Calculated properties

When Ru at the Σ3 (111)[1-10] symmetric tilt grain boundary in bcc W (substituting for W, 2.87 solute atoms per nm²) is calculated with r2SCAN + Landauer transport (remark: this method missed its lab check on pure metals' clean boundaries; the functionals differ widely on the added resistance; may not be converged), the specific resistance added to the clean boundary's is 0.070 fΩ m², the specific resistance is 1.54 fΩ m², the mean electron reflection probability is 56.6 % and the Landauer conductance per area is 0.3666 ×10¹⁵ S/m².